Simulation summary

| formula | symmetry | theory | threshold energy for direct absorption of 1 per micrometer [eV] | calculated absorption edge offset above E$_g$ [eV] | threshold energy for direct absorption of 10 per micrometer [eV] | coefficient of direct absorption for 589 nm light [per μm] | ideal solar cell efficiency for a 0.5 μm thick absorber with direct absorption only [%] |
|---|---|---|---|---|---|---|---|
| CsCu2IBrCl | P21/m | r2SCAN+rVV10 shifted to the HSE06 gap | 3.76 | 0.33 | 4.56 | 0.00 | 0.7 |